Calculated properties

When one impact of a neutral 5 eV H atom on Si(100)-2×1 fully covered by H-Si-Si-H dimers (normal incidence, b = 1.92 Å and 0.14 Å to Si atoms at 1.2 Å and 2.5 Å below the top respectively, T$_s$ = 0 K) is calculated with r2SCAN molecular dynamics (remark: one trajectory, not a mean), the residual kinetic energy of the retained atoms when the run ends at 96 fs is 0.43 eV, the ΔE$_{pot}$ at end of run (96 fs) is 0.39 eV and the dissipated energy E$_{diss}$ from damping that mimics the surrounding solid (end of run, 96 fs) is 0.01 eV.
When a surface O atom (bonded to 3 Al, and to Si of the adsorbate; 0.1 Å above the adsorbate-free surface's top heavy atom) beside intact adsorbed SiF2 on bare α-Al2O3(0001) (coverage 0.73 per nm²) is calculated with PBEsol ΔSCF on r2SCAN+rVV10 geometries (remark: its lab check passed, but had no case like this; partly dissociated, with a bond stretched by over 18%; at best metastable, as a reacted form is lower), the binding energy E$_b$ of the oxygen 1s level with respect to the vacuum level of the surface without adsorbates (calibrated to one measured line) is 536.96 eV and the ΔE$_B$(O 1s) relative to the substrate line is 1.50 eV.
When V_O defect in the interface region of a-Hf$_{0.5}$Zr$_{0.5}$O$_2$ on a-SiO$_2$ (at a depth of 0.3 Å in amorphous Hf$_{0.5}$Zr$_{0.5}$O$_2$ from interface 1) is calculated with TASK (remark: one site in one model; a metastable level in HSE06; a lower structure may be missing; the same calculation in HSE06 missed its lab check), the (+2/+1) charge transition level above the a-Hf$_{0.5}$Zr$_{0.5}$O$_2$ VBM is 3.96 eV.
When the Be-Cl pair ($\mathrm{Be_{Si}}$–$\mathrm{Cl_{C}}$) in 4H-SiC (most favourable atomic arrangement for each defect charge) is calculated with DD-r2SCAN (remark: not checked against measurements), the Ω$_{rel}$ at q = 0 is 8.2 Å3, the slope of the defect formation energy versus biaxial strain in the (001) plane (tensile positive) for charge state 0 is -228 meV/%, the strain sensitivity of the defect formation energy under [100] uniaxial tensile stress, signed minimum over orientations (q = 0) is -100 meV/% and the highest slope of formation energy vs. tensile strain among defect orientations, uniaxial stress along [100], charge 0 is -76 meV/%.
When the F-Sc pair ($\mathrm{F_{O}}$–$\mathrm{Sc_{Hf}}$) in monoclinic HfO$_2$ [P2$_1$/c] (most favourable atomic arrangement for each defect charge) is calculated with r²SCAN (remark: not checked against measurements), the Ω$_{rel}$ at q = 0 is 0.2 Å3, the slope of the defect formation energy versus biaxial strain in the (001) plane (tensile positive) for charge state 0 is 4 meV/% and the strain derivative of the defect formation energy under uniaxial tension along [100], charge state 0 is -10 meV/%.
We ran binary-encounter-Bethe (BEB) theory on Hartree-Fock orbitals with an ωB97M-V threshold on gaseous MgH(NEt2) (name: (diethylamido)hydridomagnesium) (remark: this method missed its lab check) and found that its peak electron-impact TICS is 16.5 Å².
We ran LAK on r2SCAN geometries on an O atom (bonded to 1 In and 3 Zn; 3.58 Å from the defect) at interstitial H (charge -1; as a hydroxyl; nearest metals Zn at 2.4 Å, Zn at 2.9 Å, In at 2.9 Å, Zn at 2.9 Å and In at 3.0 Å) in amorphous In-Zn-O with In:Zn = 1:3 (remark: such values missed their lab check; a learned potential made the glass; it may ionize in a larger cell; metals trap two of the electrons, and in HSE06 such forms are almost never as stable as charge +1; includes a lasting rearrangement of the glass) and found that its ¹⁷O quadrupole coupling C_Q (eQV_zz/h) is 2.47 MHz.
When SiH$_4$/NiSi$_2$(111) (Si-terminated, Si precoverage 15.6 nm⁻²) (surface cell area 1.15 nm²) is calculated with optB88-vdW//rev-vdW-DF2 (remark: the same calculation in rev-vdW-DF2 missed its lab check on clean surfaces), the adsorption energy (negative values indicate binding) is -0.22 eV and the change in adsorption energy relative to the clean surface (positive = weaker binding) is 0.03 eV.
We ran collision theory for hard spheres 5 Å across on the formation of Zr(SiHCl$_2$)Cl$_3$ from ZrCl$_4$ and SiHCl via gas-phase insertion (remark: not checked against measurements; no saddle was found, and the real rate may be far lower; may be far slower at low pressure) and found that its upper bound on log10(k$_∞$/cm³ molecule⁻¹ s⁻¹) at 100 °C is -9.5, its upper bound on log10(k$_∞$/cm³ molecule⁻¹ s⁻¹) at 200 °C is -9.5, its upper bound on log10(k$_∞$/cm³ molecule⁻¹ s⁻¹) at 300 °C is -9.4 and its upper bound on log10(k$_∞$/cm³ molecule⁻¹ s⁻¹) at 400 °C is -9.4.
We ran r2SCAN ΔSCF on r2SCAN+rVV10 geometries on a C atom (bonded to 2 H, and to N and Ti of the surface) of intact adsorbed CH2 on bare TiN(100) (coverage 0.86 per nm²) (remark: not checked against measurements) and found that its XPS chemical shift of C 1s vs. C bonded to 4 H in CH$_4$(g) (adsorbate-free surface work function added) is -3.33 eV, its carbon 1s chemical shift (initial-state part, relative to carbon bonded to 4 H in CH$_4$ vapour, after adding the work function of the surface without adsorbates) is 0.77 eV and its final-state (FS) term of the C 1s CLS (ref. C bound to 4 H in CH$_4$ gas, adsorbate-free surface WF added) is -4.10 eV.
We ran r²SCAN on a Zn atom (bonded to 5 O; 2.76 Å from the defect) at interstitial H (charge -1; as a hydroxyl; nearest metals Ga at 2.5 Å, Zn at 2.6 Å, Zn at 2.7 Å, Zn at 2.8 Å and Ga at 2.8 Å) in amorphous Ga-Zn oxide (Ga:Zn = 1:2) (remark: such values missed their lab check; a learned potential made the glass; metals trap two of the electrons, and in HSE06 such forms are almost never as stable as charge +1; the sign means little, as η is near 1) and found that its nuclear quadrupole coupling constant C_Q of ⁶⁷Zn is 19.0 MHz and its EFG asymmetry parameter η is 0.95.
When CH$_3$CHCHC adsorbed on the Al-terminated Ni$_2$Al$_3$(10$\bar{1}$1) surface is calculated with rev-vdW-DF2, the shortest C-Al distance (adsorbate C, surface Al) is 2.05 Å, the longest intra-adsorbate C-C bond length is 1.50 Å and the intra-adsorbate C–H bond length is 1.10 Å.
We ran HSE06 on r2SCAN geometries on a Zn atom (bonded to 6 O at 1.96 to 2.47 Å) in amorphous Ga-Zn oxide (Ga:Zn = 2:1) (defect-free, quenched sample 5) (remark: such values missed their lab check; a learned potential made the glass) and found that its nuclear quadrupole coupling constant C_Q of ⁶⁷Zn is -23.4 MHz.
When the reaction Si-H + CH3OH → Si-OCH3 + H2 of one molecule with one Si-H bond in a-SiC:H with 42 at.% H (modeled as Si$_{40}$C$_{44}$H$_{60}$) (min. found across such bonds) is calculated with r2SCAN on r2SCAN+rVV10 geometries (remark: the same calculation in r2SCAN+rVV10 missed its lab check on reaction energies; the glass is a bond-switching model), the net reaction energy (zero at infinitely separated molecule and glass, byproduct evolved as free gas, exothermic negative) is -0.78 eV.
When the reaction HCOOH* → HCO* + OH* on Ru(0001) precovered with 2.9 tmm per nm² (1.02 nm² cell, tmm: trimethylenemethane) is calculated with harmonic transition-state theory on r2SCAN+rVV10//rev-vdW-DF2 (remark: the same calculation in rev-vdW-DF2 missed its lab check on clean surfaces' barriers; any barrier to entering the layer is left out), the common logarithm of the reaction probability per surface collision from the gas phase at 300 °C, layer blocking not included is 0.0.
When a Ga atom (bonded to 3 N at 1.89 to 1.90 Å; 2.1 Å from the defect's centre; 0.9 Å into the GaN from the interface at the Ga face (0001) of GaN) at an N vacancy with added H (charge +2; 1.4 Å into the GaN from the interface at the Ga face (0001) of GaN) in a stack of pseudomorphic Al0.25Ga0.75N on GaN(0001) is calculated with PBEsol ΔSCF on HSE06 geometries (remark: atoms' shifts narrowly missed their lab check; one small model of the interface; the alloy is an ordered stand-in; the passivant doesn't stay bonded at the defect), the ΔE$_B$(Ga 2p) relative to the same atom in the defect-free system is 1.21 eV, the initial-state component of the Ga 2p CLS vs. the same atom in the defect-free cell is 1.42 eV and the Ga 2p chemical shift due to final-state effects, relative to the same atom in the defect-free system is -0.21 eV.